First-principles data

According to r2SCAN meta-GGA, Ni1 Si2 Y2 Zn1 (space group Pmm2) (at 7.5 GPa) has a density of states within about 0.2 eV of the Fermi level of 0.550 states/eV per atom.